Calculated properties

crystal	symmetry	functional	E_f [eV per atom]
monoclinic Hf₂Ti₉SbO₂₄	P2, No. 3	DFT-HSE06	-3.07